First-principles data

crystal; space group; case; theory; remark; result
tetragonal BaMn2Bi2(101) surface; I4/mmm; terminated by a half-occupied layer of Ba over Mn; r2SCAN+rVV10; -; local magnetic moment of the topmost Mn atoms 4.25 μB
zinc-blende GeSi; F-43m; Ni on Ge's site, in the growth that favours it most; r2SCAN with HSE06 band edges; further charges may be stable; "formation energy E_f of the defect with charge 0 for a Fermi level at the top of the valence band 2.36 eV; formation energy E_f of the defect with charge -1 for a Fermi level at the top of the valence band 2.90 eV; formation energy E_f of the defect with charge -2 for a Fermi level at the top of the valence band 3.79 eV; formation energy E_f of the defect with charge -3 for a Fermi level at the top of the valence band 5.17 eV; formation energy E_f of the defect with charge -4 for a Fermi level at the top of the valence band 6.97 eV"
columbite-type nickel(II) metavanadate; -; -; r2SCAN+U; -; "NN V–O separation 1.68 Å; NN Ni–O separation 2.02 Å"
tetragonal copper cadmium germanium selenide; -; Li-for-Cd substitution (Li_Cd), in the growth environment that most promotes this defect; r2SCAN with HSE06 band edges; -; energy of defect formation with the Fermi level at the gap centre 0.25 eV
β-gallia; -; Ga vacancy hopping, 3- charge state; r2SCAN; "r2SCAN's structures in the smaller cell weren't those of the larger; not checked against measurements"; hopping barrier ΔE_m for the shortest site-to-site jump (3.04 Å) 0.96 eV
U3Si2C2; I4/mmm; (110) surface, ending in U3Si2C2 over U3Si2C2; r2SCAN; -; workfunction 3.30 eV
BaCrF5; P212121; -; r2SCAN+U; -; ΔH_f -3.62 eV per atom
Na5Hf2F13; C2/m; Ta on Hf's site; HSE06; -; "(+/0) level relative to the valence band maximum 6.26 eV; (+/0) level's depth below the conduction band minimum 2.76 eV; (0/-) level relative to the valence band maximum 8.03 eV; (0/-) level's depth below the conduction band minimum 0.99 eV"
rhombohedral Ca8AsP3I4; R-3m; As vacancy defect (Vac_As); r2SCAN+rVV10 with HSE06 band edges; further charges may be stable; "no. of unpaired e⁻ (charge +2) 1; no. of unpaired e⁻ (charge +1) 0.00"
cubic iron monogermanide; -; isolated Ni solute atom; r2SCAN; it replaces Fe; "ΔH_sol at saturation 0.04 eV; ΔV -1.8 Å³ per solute atom"
β-germanium disulphide; -; H in an interstitial position (H_i); r2SCAN+rVV10 with HSE06 band edges; -; "ZPL energy for hole capture by the -1 charge state 1.99 eV; reorganization energy for hole capture by the q = -1 defect 0.72 eV; emission maximum assuming radiative hole capture by a center of charge -1 1.27 eV; PL band width W(300 K) for hole capture by the -1 state 0.48 eV"
kyanite-type Al2GeO5; -; Ge self-interstitial (Ge_i), in the growth environment that most promotes this defect; r2SCAN with HSE06 band edges; further charges may be stable; "formation energy E_f of the defect with charge +4 for a Fermi level at the top of the valence band -7.77 eV; formation energy E_f of the defect with charge +3 for a Fermi level at the top of the valence band -4.29 eV; formation energy E_f of the defect with charge +2 for a Fermi level at the top of the valence band -1.18 eV; formation energy E_f of the defect with charge +1 for a Fermi level at the top of the valence band 3.43 eV; formation energy E_f of the defect with charge 0 for a Fermi level at the top of the valence band 7.96 eV"
tetragonal W5Ge3; I4/mcm; neutral W vacancy defect (Vac_W), 4b site (0, 0.5, 0.25), under W-rich conditions; r2SCAN; -; formation energy -0.49 eV
orthorhombic MgZn2S3(010) surface; Imm2; terminated by ZnS over MgS, from the bulk band edges; r2SCAN; -; ionization potential 6.70 eV
tetragonal calcium chromate(VI) (CaCrO4); I41/amd; Li-for-Ca substitution (Li_Ca); r2SCAN with HSE06 band edges; further charges may be stable; "(0/-) level relative to the valence band maximum 1.24 eV; (0/-) level's depth below the conduction band minimum 2.46 eV"
cubic RuSeS(100) surface; P213; terminated by SeS over Ru; r2SCAN; -; surface formation energy 1.14 J/m^2
YInO3; P63cm; Zr on Y's site, site 2a at 0 0 0, in the growth that favours it most; r2SCAN with HSE06 band edges; -; "formation energy E_f of the defect with charge +1 for a Fermi level at the top of the valence band -2.55 eV; formation energy E_f of the defect with charge 0 for a Fermi level at the top of the valence band 0.98 eV"
Tb3ONSe2; C2/m; V on Tb's site, site 4i at 0.39 0 0.06; r2SCAN with HSE06 band edges; further charges may be stable; emission FWHM at 300 K for electron capture in charge state +2 0.61 eV
tetragonal Mg2Cd3Se5; I-4m2; Mg vacancy defect (Vac_Mg); r2SCAN+rVV10 with HSE06 band edges; -; "no. of unpaired e⁻ (charge +2) 0.00; no. of unpaired e⁻ (charge -1) 1; no. of unpaired e⁻ (charge -2) 0.00"
hexagonal CaAuSb(0001) surface; P63/mmc; terminated by a half-occupied layer of Ca over AuSb; r2SCAN; -; outward displacement of the outermost Ca atoms relative to the slab centre -0.56 Å
monoclinic GaAl2N3; Cc; N-on-Al antisite defect (N_Al), Wyck. 4a, frac. coords. 0.5 0.08 0.5; HSE06; further charges may be stable; "(-/2-) level relative to the valence band maximum 4.09 eV; (-/2-) level's depth below the conduction band minimum 0.47 eV"
1T-zirconium(IV) selenide; P-3m1; O-for-Se substitution (O_Se), in the growth environment that most promotes this defect; r2SCAN+rVV10 with HSE06 band edges; -; energy of defect formation with the Fermi level at the gap centre 0.69 eV
orthorhombic Er2ReB6(041) surface; Pbam; terminated by B over 2 B; r2SCAN; -; outward displacement of the outermost B atoms relative to the slab centre -0.33 Å
hexagonal Mo9Se11; P63/m; isolated Sn solute atom; r2SCAN; "it replaces Se; with a chemical potential of -1.12 eV for the replaced atom"; solution energy relative to the elemental solute 0.57 eV